Q: What does PBE+D3(BJ) give for SnSiO4 (I41md) (+0.5% axial strain in the [001] direction)?
A: The harmonic average of the effective mass of holes over crystal directions is 1.445 mₑ.

Q: What does DFT-PBEsol give for SnCs2GeCl6 (P4/mmm) (remark: doubtful: the gap is so narrow that the bands may be inverted)?
A: The harmonic average of the effective mass of holes over crystal directions is 0.043 mₑ.

Q: What does DFT-PBE give for layered perovskite Ti3La2K2O10 (biaxially strained by +1.6% in the (110) plane) (remark: doubtful)?
A: The harmonic average of the effective mass of holes over crystal directions is 1.927 mₑ.

Task: estimate the GLLB-SC result for a two-dimensional (2D) nanosheet of PbO (uniaxially strained in-plane by +2.4%, normal to a shortest lattice vector).
Answer: harmonic average of the effective mass of holes over crystal directions 2.826 mₑ

Task: estimate the vdW-DF-C09 result for HfGeO4 (P-4m2) (remark: doubtful).
Answer: harmonic average of the effective mass of holes over crystal directions 1.591 mₑ

Q: What does DFT-PBEsol give for TiHfN2O (Cm) (shear strain of +1.12% between the [100] and [010] directions)?
A: The harmonic average of the effective mass of holes over crystal directions is 0.789 mₑ, the E_strained − E_unstrained is 0.473 meV per atom and the σ_shear is 1.293 GPa.

Task: estimate the DFT-PBE result for Mg2Cd4SeS5 (P3m1).
Answer: harmonic average of the effective mass of holes over crystal directions 0.400 mₑ

Task: estimate the r2SCAN+D4 result for GaInP2 (R3m) (biaxially strained by +2% in the (0001) plane).
Answer: harmonic average of the effective mass of holes over crystal directions 0.241 mₑ